Computed values

When Ni4Pd4H [C2/m] is calculated with r²SCAN, the density is 10.29 g/cm³, the cohesive energy is 4.12 eV/atom and the states at Fermi level is 0.738 per eV per atom. We ran r²SCAN on Cu3MoO6 [Pa-3] and found that its density is 5.47 g/cm³, its energy above competing phases is 23 meV/atom and its cohesive energy is 4.71 eV/atom. When Sr3Sc3Sb4 [P4/m] is calculated with r²SCAN, the density is 4.72 g/cm³, the energy above competing phases is 111 meV/atom and the cohesive energy is 3.79 eV/atom. When Y2Mg4C3Se [P21/c] is calculated with r²SCAN, the density is 3.43 g/cm³, the energy above competing phases is 62 meV/atom, the cohesive energy is 4.55 eV/atom and the states at Fermi level is 0.26 per eV per atom. We ran r2SCAN+rVV10 on BiRhRuO6 [Pc] (no spin) and found that its density is 8.14 g/cm³, its cohesive energy is 4.69 eV/atom and its states at Fermi level is 0.611 per eV per atom. When InGa3Sb4 [I-43m] is calculated with r2SCAN+rVV10, the density is 5.63 g/cm³, the energy above competing phases is 8 meV/atom and the cohesive energy is 3.06 eV/atom. When PbWS4 [I41/a] is calculated with r2SCAN+rVV10, the density is 5.72 g/cm³, the energy above competing phases is 188 meV/atom and the cohesive energy is 4.46 eV/atom. We ran r2SCAN+rVV10 on Ni9Cu3Ge10Si2 [Pm] and found that its density is 7.69 g/cm³, its energy above competing phases is 59 meV/atom, its cohesive energy is 4.65 eV/atom and its states at Fermi level is 0.33 per eV per atom. When BaNiN [Pnma] is calculated with GGA-PBEsol, the density is 5.95 g/cm³, the energy above competing phases is 46 meV/atom and the states at Fermi level is 0.65 per eV per atom. When Ru2Pd3Sb5 [P212121] (no spin) is calculated with r2SCAN+rVV10, the density is 9.66 g/cm³, the cohesive energy is 4.39 eV/atom and the states at Fermi level is 0.437 per eV per atom. When Mn13O16(PO4)2 [F222] is calculated with r2SCAN+U, the density is 4.61 g/cm³ and the energy above competing phases is 16 meV/atom. When Tm4LuOsTe4 [P-1] is calculated with r2SCAN+rVV10, the density is 9.33 g/cm³, the energy above competing phases is -37 meV/atom and the states at Fermi level is 0.37 per eV per atom.